DFT results

According to scalar-relativistic ωB97M-V, an isolated pair of neutral Cd and Au atoms (lowest electronic state found, head-on collision, by centre-of-mass energy) (remark: not checked against measurements) has a r$_{min}$(E = 1 eV) of 2.124 angstrom, a r$_{min}$(E = 3 eV) of 1.994 angstrom, a r$_{min}$(E = 10 eV) of 1.783 angstrom, a r$_{min}$(E = 30 eV) of 1.548 angstrom, a r$_{min}$(E = 100 eV) of 1.266 angstrom and a r$_{min}$(E = 300 eV) of 1.007 angstrom.
At the r2SCAN+rVV10 level, initially bare CoSi2(111), ending in a Si-Co-Si trilayer, after adsorbing 0.9 H per nm² (1.10 nm² cell) (remark: from a provisional projection) shows a mean H-Co ICOHP (added H bonded to 1 Co and 1 Si) of -1.66 eV, a mean H-Co bond order ICOBI (added H bonded to 1 Co and 1 Si) of 0.24, a mean H-Si ICOHP (added H bonded to 1 Co and 1 Si) of -3.68 eV and a mean H-Si bond order ICOBI (added H bonded to 1 Co and 1 Si) of 0.48.
According to RPBE + a Boltzmann size-effect model, β′-AgZn (space group Pm-3m) (averaged over orientations, single crystal with fully diffuse surfaces) (remark: not checked against measurements; its bulk resistivity comes from a calculation that missed its lab check) has a film resistivity ρ at t = 5 nm, T = 295 K of 15.1 μΩ·cm, a film resistivity ρ at t = 10 nm, T = 295 K of 11.2 μΩ·cm, a film resistivity ρ at t = 20 nm, T = 295 K of 9.15 μΩ·cm and a film resistivity ρ at t = 50 nm, T = 295 K of 7.91 μΩ·cm.
According to rev-vdW-DF2, WO2I adsorbed on Si-terminated tetragonal WSi2(112) (remark: this method missed its lab check) has an adsorption energy E$_{ads}$ (negative = bound) of -5.04 eV and a formation energy (reference phases: W(s), HI(g), H$_{2}$O(g), H$_{2}$(g)) of -3.25 eV.